Simulation summary

| Crystal | Space group | Method | Result |
|---|---|---|---|
| ordered Hf0.5Zr0.5Tc2 | No. 216 | DFT-r2SCAN | decomposition energy (negative if stable) 29 meV atom⁻¹; total DOS at the Fermi energy 1.10 per eV per atom |
| NaBa(CO3)F | No. 187 | DFT-r2SCAN | maximum electromechanical coupling coefficient k_t² 9.0 %; maximum longitudinal piezoelectric coefficient d_33 26.2 pC/N; e_33,max 1.08 C/m2; maximum longitudinal piezoelectric voltage coefficient 141.9 mV m/N; piezoelectric d coefficient for hydrostatic loading 0.0 pC/N; largest shear component of the piezoelectric tensor d_ij 52.4 pC/N |
| KTlCl2 | No. 139 | r2SCAN+rVV10 | cell volume per atom 27 Å³ per atom |
| KVMoO6 | No. 8 | r2SCAN+rVV10 | ε(0) 12 |
| Sr2NbO4 | No. 139 | r2SCAN+rVV10 | decomposition energy (negative if stable) 22 meV atom⁻¹; total DOS at the Fermi energy 0.23 per eV per atom |
| PbBi2Se4 | No. 166 | r2SCAN+rVV10, at 0 K, by one route | P_sp 0.0 μC/cm² |
| Ba2LaInN | No. 63 | DFT-r2SCAN | degree of current spin polarization (negative when minority-spin dominated) 0.0 %; lowest plasma frequency ω_p along any direction 2.14 eV; largest principal value of the plasma frequency tensor 2.80 eV; bulk resistivity times mean free path, ρ_0λ 24.6 10⁻¹⁶ Ω m²; ρ × λ (best axis) 20.3 10⁻¹⁶ Ω m²; resistivity × electron MFP, worst axis 30.6 10⁻¹⁶ Ω m² |
| Li2MgSn3 | No. 164 | DFT-r2SCAN | intermediate-to-maximum principal plasma frequency ratio 0.94 |
| RaAuH2 | No. 127 | anisotropic Eliashberg theory in PBEsol | T_c (aniso. Eliashberg) 3.3 K |
| antiperovskite Sc3InB | No. 221 | r2SCAN, from the Fermi surface | mean plasma frequency 2.81 eV |
| Lu2C2IBr | No. 8 | r2SCAN+rVV10 | formation energy from the elements -1.1 eV/atom |
| LiBrO3·H2O | No. 8 | rev-vdW-DF2 | ρ 2.84 g cm⁻³ |
| Nb5B3C | No. 38 | DFT-r2SCAN | cell volume per atom 12 Å³ per atom |
| La3BS6 | No. 36 | a learned potential, harmonic, on a structure that the potential relaxed and DFT didn't | lowest zone-center optical phonon frequency (MLIP, imaginary shown as negative) 58 cm-1; MLIP highest zone-center phonon frequency without the non-analytical correction 614 cm-1; minimum phonon frequency over cell-doubling q-points with a machine-learned interatomic potential (negative values denote imaginary frequencies) 35 cm-1; largest imaginary phonon frequency from a machine-learning potential (given as negative, 0 if none) 0 cm-1; maximum phonon frequency (machine-learning potential) 617 cm-1; average vibrational frequency calculated with a machine-learned force field 233 cm-1 |
| MgWN2 | No. 194 | DFT-r2SCAN | ρ 10.13 g cm⁻³; decomposition energy (negative if stable) -198 meV atom⁻¹; cohesive energy E_c 5.89 eV/atom |
| LaIrSi | No. 198 | DFT-r2SCAN | magnetic moment 0.0 μ_B/atom |